DFT results

HSE06 hybrid DFT run on monoclinic HfO2, carbon at an interstitial site, charge +3, spin 1/2, about C1 symmetry, nucleus: Hf with 7 O at 2.01 to 2.33 Å, 4.52 Å from the atom with the most spin (remark: this charge is never the stable one; the isotropic part lacks core polarization) finished: isotropic ¹⁷⁷Hf hyperfine coupling a = 12.2 MHz, axial ¹⁷⁷Hf hyperfine coupling b (A∥ = a + 2b) = 0.95 MHz